Rh on Al's site in alpha-Al2O3 (space group R-3c) (charge -2, spin 1, about C3 symmetry, nucleus: Al with 6 O at 1.81 to 2.08 Å, 2.75 Å from the atom with the most spin, mean of 3 alike) was studied in PBEsol on HSE06 geometries (remark: the isotropic part lacks core polarization), where its a_iso(²⁷Al) equals -2.20 MHz and its axial part b of the aluminum-27 hyperfine interaction (A∥ = A_iso + 2b) equals 0.77 MHz.